Simulation summary

Formula, Space group, Case, Functional, Remark, Result, experiment
rhombohedral antimony, R3̄m, under biaxial strain of +1% in the (101̄0) plane, WC, doubtful, density of states N(E) averaged over approximately EF ± 0.2 eV 0.081 states/eV per atom, -
Au, Fm-3m, -, DFT-r2SCAN, -, density of states N(E) averaged over approximately EF ± 0.2 eV 0.270 states/eV per atom; ⟨vF⟩ 14.27 10⁵ m/s; ħω_p (directional average) 9.139 eV; ρ0λ averaged over transport directions 8.521 10⁻¹⁶ Ω m², plasma energy 9 eV
NbSiAs, P4/nmm, +2% biaxial strain in the (001) plane, DFT-r2SCAN, -, density of states N(E) averaged over approximately EF ± 0.2 eV 0.234 states/eV per atom; ħω_p (directional average) 2.290 eV; Drude plasma frequency for light polarized in the basal plane 2.228 eV; intraband plasma energy for polarisation parallel to the c axis 2.408 eV; ρ0λ averaged over transport directions 40.80 10⁻¹⁶ Ω m²; ρ0λ within the basal plane 41.80 10⁻¹⁶ Ω m², -
LuBr2, Fm-3m, -, r²SCAN+SOC, -, density of states N(E) averaged over approximately EF ± 0.2 eV 0.960 states/eV per atom; ⟨vF⟩ 3.044 10⁵ m/s; ħω_p (directional average) 3.628 eV; ρ0λ averaged over transport directions 14.78 10⁻¹⁶ Ω m², -
MoVC₂, R3m, -, DFT-r2SCAN, -, density of states N(E) averaged over approximately EF ± 0.2 eV 0.665 states/eV per atom; ⟨vF⟩ 3.495 10⁵ m/s; ħω_p (directional average) 4.646 eV; Drude plasma frequency for light polarized in the basal plane 4.634 eV; intraband plasma energy for polarisation parallel to the c axis 4.670 eV; ρ0λ averaged over transport directions 8.902 10⁻¹⁶ Ω m², -
lanthanum nickel carbide, Amm2, -, DFT-PBEsol, -, density of states N(E) averaged over approximately EF ± 0.2 eV 0.513 states/eV per atom; ⟨vF⟩ 2.925 10⁵ m/s; ħω_p (directional average) 3.190 eV; ρ0λ averaged over transport directions 15.59 10⁻¹⁶ Ω m², -
hcp scandium, P6₃/mmc, pressurized to 1.5 GPa, DFT-PBEsol, -, density of states N(E) averaged over approximately EF ± 0.2 eV 1.892 states/eV per atom; ⟨vF⟩ 2.410 10⁵ m/s; ħω_p (directional average) 4.043 eV; Drude plasma frequency for light polarized in the basal plane 3.290 eV; intraband plasma energy for polarisation parallel to the c axis 5.233 eV; ρ0λ averaged over transport directions 8.498 10⁻¹⁶ Ω m², -
Ti₂InN, P6₃/mmc, -, PW91, -, density of states N(E) averaged over approximately EF ± 0.2 eV 0.565 states/eV per atom, -